Computed values

ordered AlSb0.5As0.5 (I-42d), neutral Sb vacancy, in the antimony-rich limit; r2SCAN+rVV10; formation energy: 4.1 eV
Sm3Si2O6Cl5 (C2/m), neutral Sm vacancy, under Sm-rich conditions, 8j site with fractional coordinates 0.17, 0.25, 0.67; r2SCAN; formation energy: 13.7 eV
Bi3Te2S (P-3m1), neutral Te vacancy, Te-rich chemical potential, lattice site 2c, frac. coords. [0, 0, 0.35]; r2SCAN+rVV10; formation energy: 1.7 eV
monoclinic BiScO3, neutral Bi vacancy, in the bismuth-rich limit; r2SCAN; formation energy: 6.0 eV